* monoclinic La3Pd4Zn2 (C2/m): DFT (r2SCAN) atomic volume 22.2 Å³/atom
* orthorhombic EuAl2Se2S2 (Cccm): r2SCAN+rVV10 atomic volume 24.3 Å³/atom
* monoclinic CaHf(PO4)2 (C2/m): DFT (r2SCAN) atomic volume 13.1 Å³/atom
* orthorhombic SrMg5Ag2 (Immm): DFT (r2SCAN) atomic volume 24.5 Å³/atom
* hexagonal Y3Ir2CuAl3 (P-62m): DFT (r2SCAN) atomic volume 18.9 Å³/atom
* monoclinic Mg3Sc4Se8 (C2/m): DFT (r2SCAN) atomic volume 21.6 Å³/atom
* monoclinic TiAu4Zn (C2/m): DFT (r2SCAN) atomic volume 16.6 Å³/atom
* monoclinic Fr3LaF6 (C2/m): DFT (r2SCAN) atomic volume 26.9 Å³/atom